r2SCAN run on MoFe2Pt5 in Pbam finished: distance between the nearest molybdenum and platinum atoms = 2.69 angstrom, distance between the nearest iron and platinum atoms = 2.71 angstrom, Pt–Pt nearest-neighbor distance = 2.73 angstrom